Simulation summary

adsorbate-free Co(0001), surface Co atom (bonded to 9 Co, and to O of the adsorbate; 0.1 Å above the adsorbate-free surface's top heavy atom) beside intact adsorbed H2O, coverage = 1.19/nm2
functional: r²SCAN ΔSCF on r²SCAN+rVV10 geometries
remark: its calibration, in a metal, may not carry over; about the mean of a spin-split line
Co 2p3/2 core-level binding energy (CLBE, Fermi-level reference, aligned to one measured peak): 778.31 eV